DFT-PBEsol gives LiCoGe in P4/nmm a ρ(300 K) for 8 nm × 8 nm wire of 32.5 μΩ·cm.

DFT-PBEsol predicts that La2YbPd2 in Cmmm has a ρ(300 K) for 8 nm × 8 nm wire of 53.6 μΩ·cm.

DFT-PBEsol predicts that LaRu2As2 in I4/mmm has a ρ(300 K) for 8 nm × 8 nm wire of 31.9 μΩ·cm.

DFT-PBEsol gives NaPdH in P-6m2 a ρ(300 K) for 8 nm × 8 nm wire of 25.0 μΩ·cm.

DFT-PBEsol predicts that BaCu2In3 in P6/mmm has a ρ(300 K) for 8 nm × 8 nm wire of 23.5 μΩ·cm.

DFT-PBEsol predicts that antifluorite diberyllium boride in Fm-3m has a ρ(300 K) for 8 nm × 8 nm wire of 10.1 μΩ·cm.

DFT-PBEsol predicts that RbRhP in P4/nmm has a ρ(300 K) for 8 nm × 8 nm wire of 35.8 μΩ·cm.

DFT-PBEsol gives Hf2Hg in I4/mmm a ρ(300 K) for 8 nm × 8 nm wire of 63.7 μΩ·cm.

DFT-PBEsol gives LaRhH3 in Pm-3m a ρ(300 K) for 8 nm × 8 nm wire of 20.6 μΩ·cm.

DFT-PBEsol predicts that L10 PdCd has a ρ(300 K) for 8 nm × 8 nm wire of 13.1 μΩ·cm.

DFT-PBEsol predicts that PdCu2Zn in P4/mmm has a ρ(300 K) for 8 nm × 8 nm wire of 16.1 μΩ·cm.

DFT-PBEsol gives lanthanum monosilicide in Cmcm a ρ(300 K) for 8 nm × 8 nm wire of 40.2 μΩ·cm.

DFT-PBEsol predicts that LiPdAl2 in Fm-3m has a ρ(300 K) for 8 nm × 8 nm wire of 15.3 μΩ·cm.

DFT-PBEsol predicts that ZrBe2 in P6_3/mmc has a ρ(300 K) for 8 nm × 8 nm wire of 63.4 μΩ·cm.

DFT-PBEsol gives germanium triphosphide in R-3m a ρ(300 K) for 8 nm × 8 nm wire of 28.6 μΩ·cm.

DFT-PBEsol gives MgPdAs in F-43m a ρ(300 K) for 8 nm × 8 nm wire of 31.5 μΩ·cm.

DFT-PBEsol predicts that Y2CuSi3 in P-6m2 has a ρ(300 K) for 8 nm × 8 nm wire of 27.4 μΩ·cm.

DFT-PBEsol predicts that RhHg2 in P4/mmm has a ρ(300 K) for 8 nm × 8 nm wire of 20.1 μΩ·cm.

DFT-PBEsol gives Y2PoS in R-3m a ρ(300 K) for 8 nm × 8 nm wire of 111.5 μΩ·cm.

DFT-PBEsol predicts that BaPdAs in P6_3/mmc has a ρ(300 K) for 8 nm × 8 nm wire of 38.1 μΩ·cm.

DFT-PBEsol predicts that PtTl in P63/mmc has a ρ(300 K) for 8 nm × 8 nm wire of 20.4 μΩ·cm.

DFT-PBEsol gives CoNiBeSi2 in P3m1 a ρ(300 K) for 8 nm × 8 nm wire of 19.5 μΩ·cm.

DFT-PBEsol predicts that CsCl-type LiAg in Pm-3m has a ρ(300 K) for 8 nm × 8 nm wire of 15.6 μΩ·cm.

DFT-PBEsol gives Th2As3S in P4mm a ρ(300 K) for 8 nm × 8 nm wire of 43.1 μΩ·cm.